r2SCAN gives a neutral strontium vacancy defect (Vac(Sr)) (16-fold site) in Sr5Al6 in P-6m2 (supercell of 33 atoms) a mean outward relaxation of the nearest neighbours around the defect of -0.009 Å and a maximum host-atom displacement Δr_max of 0.326 Å.
r2SCAN gives V4Co2Ni3 in Fmm2 a density ρ of 8.014 g/cm³, a mean nearest-neighbour (NN) spacing of 2.449 Å, a unit-cell parameter a of 3.441 Å, a unit-cell parameter b of 10.86 Å, a c of 11.04 Å and an average distance from Co to its 12 nearest neighbors of 2.494 Å.
PBEsol predicts that a thin (10-10)-oriented layer of Ti2ZnN (thickness ~13 Å, Cr replacing the outermost Ti atoms) has an electronic DOS in a window of about ±0.2 eV centered on the Fermi energy of 0.569 states/eV per atom, a near-E_F spin polarization of -3.91 % and a largest atomic spin magnetic moment of 2.166 μ_B.
HSEsol predicts that ScNbCo2Sb2 in Pmn21 has a computed VBM–CBM gap of 1.22 eV.